| Formula | Space group | Theory | Remark | Pd₅Se–Pd₅S mixing energy (C2/m endmembers as reference) [meV atom⁻¹] |
|---|---|---|---|---|
| Pd₁₀SeS | P1̄, no. 2 | HSE06 | doubtful: the cell and its end members may not have kept one structure | 1.293 |